Computed values

## HCoSe2 (Cmcm)
LDA results
average DOS within approximately ±0.2 eV of the Fermi level: 0.382 states/eV per atom

## Au2P (Fd-3m, cubic)
revTPSS results
cell volume per atom: 18.5 A^3/atom